Simulation summary

With r2SCAN meta-GGA, we obtain for zinc blende gallium arsenide (F-43m) (same cell size and shape as AlAs) an average nearest-neighbor distance ⟨dNN⟩ of 2.458 Å and an avg. NN distance at the Ga site (4 neighbors) of 2.458 Å.